DFT results

| compound | system | theory | remark | Ga 2p core-level shift (CLS) from the mean Ga binding energy in the pristine film [eV] |
|---|---|---|---|---|
| amorphous gallium-zinc oxide (5:1 Ga:Zn) | Ga atom (with a share of the trapped electrons; neighbours O at 1.84, 1.87 and 1.98 Å; nearest metal Ga at 2.43 Å; 1.54 Å from the defect) at an O vacancy holding one H (charge -1; as H on metal; the missing O was bonded to 3 Ga; nearest metals Ga at 1.5 Å, Ga at 1.5 Å, Ga at 1.8 Å, Ga at 3.3 Å and Ga at 3.5 Å) | r2SCAN ΔSCF | not checked against measurements; a learned potential made the glass; metals trap two of the electrons; without the cell's charged background, about 0.2 eV higher per unit of positive charge | -0.41 |
| amorphous-phase Ga2O3 | Ga atom (neighbours O at 1.82, 1.97, 2.06 and 2.09 Å; H at 1.57 Å; nearest metal Ga at 3.12 Å; 1.57 Å from the defect) at an O vacancy holding one H (charge -1; as H on metal; the missing O was bonded to 3 Ga; nearest metals Ga at 1.4 Å, Ga at 1.7 Å, Ga at 2.1 Å, Ga at 3.1 Å and Ga at 3.5 Å) | r2SCAN ΔSCF | not checked against measurements; a learned potential made the glass; metals trap two of the electrons; without the cell's charged background, about 0.2 eV higher per unit of positive charge | -0.63 |